LaAu2GaGe in P4/nmm
functional: DFT (r2SCAN)
shear modulus μ: 39.6 GPa
Young's modulus of elasticity: 105 GPa
Poisson ratio (ν): 0.33
ρ: 10.8 g/cm³
K: 102 GPa
universal anisotropy index A^U: 0.63

YNi2Cu3 in P6/mmm
functional: DFT (r2SCAN)
average volume per atom: 13.9 Å³ per atom

K3LiPu2S6 in C2/m
functional: hybrid DFT (HSE06)
theoretical minimum direct band gap: 1.76 eV

IrYSi2 in Immm
functional: DFT (r2SCAN)
electronic density of states N(EF) with SO coupling: 0.34 per eV per atom
cohesive energy with SOC: 5.95 eV per atom